Calculated properties

short-circuited Pt(111)/wurtzite Al0.67Sc0.33N(0001)/Pt(111) capacitor, 8 cation planes thick, ordered alloy with zigzag chains of the rarer cation, fcc Pt strained to fit the film, single domain, with 1 N added for each outermost cation at its top interface, polarized away from the top interface by r²SCAN+rVV10 (remark: not checked against measurements) -> average out-of-plane polar off-centering of cations relative to anions in the bulk 0.50 Å
gas-phase dissociative electron attachment e⁻ + SiEtF3 → SiF3 + C2H5⁻ by B2GP-PLYP-D3(BJ)//ωB97X-D3(BJ) (remark: not checked against measurements) -> 0 K thermochemical threshold energy 4.43 eV
Cu2O(100) with 5.6 bridging OH per nm² (a model of copper's native oxide), carrying the product of O-H* + Ru(PhEt)(Et-chd) → O-Ru(PhEt)(Et-chd·H)*, reaction Ru(PhEt)(Et-chd·H)* + H2 → RuH(PhEt)(Et-chd·H)* + H* (with that H on an atom that held the fragment), 1.43 nm² cell by r²SCAN+rVV10 -> Bader charge of the reacting O atom at the transition state -1.10 e, Bader charge of the reacting Ru atom at the transition state 0.83 e
amorphous 1:2:1 indium-gallium-zinc oxide, O atom (bonded to 4 In at 2.11 to 2.50 Å), defect-free, melt-quenched sample 4 by LAK on r²SCAN geometries (remark: such values missed their lab check; a learned potential made the glass) -> NQCC C_Q for ¹⁷O 2.06 MHz
amorphous 1:1:4 indium-gallium-zinc oxide, O atom (bonded to 2 In and 2 Zn; 2.93 Å from the defect) at interstitial H (charge -1; as H on metal; nearest metals Zn at 1.7 Å, In at 1.9 Å, Zn at 2.5 Å, In at 2.9 Å and Zn at 3.2 Å) by HSE06 on r²SCAN geometries (remark: such values missed their lab check; a learned potential made the glass; usually not the lowest form at this charge; the sign means little, as η is near 1) -> NQCC C_Q for ¹⁷O 3.54 MHz
pair of neutral In and Pt atoms in vacuum, lowest-energy electronic solution found by scalar-relativistic r²SCAN -> highest occupied molecular orbital energy at a separation of 0.9 Å -5.01 eV, highest occupied molecular orbital energy at a separation of 1 Å -5.68 eV, highest occupied molecular orbital energy at a separation of 1.1 Å -5.22 eV, highest occupied molecular orbital energy at a separation of 1.2 Å -4.60 eV, highest occupied molecular orbital energy at a separation of 1.3 Å -3.99 eV, highest occupied molecular orbital energy at a separation of 1.4 Å -3.93 eV
gaseous CF3Br, name: bromotrifluoromethane by ωB97X-D3(BJ) -> central atom–ligand distance d(C–F) 1.329 Å, C–Br interatomic distance 1.923 Å, bromine–carbon–fluorine angle 110 deg, bond angle ∠(F–C–F) 109 deg
w-GaN with Zn at 6.25% of the metal sites and charge-balancing vacancies at 2.08% of the N sites, 0 GPa, Ga45Zn3N47 quasirandom supercell, single configuration by r2SCAN (remark: the same calculation in r2SCAN+rVV10 missed its lab check) -> ε∞ perpendicular to c 5.61, high-frequency dielectric constant parallel to the c axis 5.79
amorphous Al2O3 film surface with an areal OH density of 7.2/nm², reaction HfCp(OMe)3 → Hf(C5H5)(OMe)2* + OMe* (HfCp(OMe)3 = (cyclopentadienyl)trimethoxohafnium), 1.11 nm² of surface per supercell by optB88-vdW//r²SCAN+rVV10 (remark: not checked against measurements; one patch of a glass that a learned potential made; the slab has a lower form) -> reaction energy to the adsorbed products, relative to the separated reactants -1.63 eV
β-Ga2O3 in C2/m, Ag_Ga, 4i lattice site, nearest-neighbour shell of 6 O atoms, mean separation 2.00 Å by r2SCAN (remark: this charge state isn't settled) -> closest silver–oxygen distance, charge state -1 2.07 Å, displacement of Ag from the lattice site in charge state -1 0.04 Å, closest silver–oxygen distance, charge state -2 2.21 Å, displacement of Ag from the lattice site in charge state -2 0.41 Å
single Ni atom on unsupported 1H-phase MoS2 monolayer with a Mo vacancy and three of the S atoms bonded to it also missing, cut from the upper face, adsorbed from above, 77-atom sheet supercell by HSE06+rVV10 on r²SCAN+rVV10 geometries -> HOMO energy relative to the vacuum level on the atom's side -6.09 eV, lowest unoccupied molecular orbital (LUMO) energy with respect to the vacuum on the atom's side of the sheet -5.23 eV
adlayer of WCp on W(110), slab area 1.78 × 10⁻¹⁴ cm² per cell by rev-vdW-DF2 (remark: at best metastable in rev-vdW-DF2) -> work function at an adsorbate density of 4.5 nm⁻² 3.13 eV, mean net charge per adsorbate from Bader analysis, coverage 4.5 per nm² -0.46 e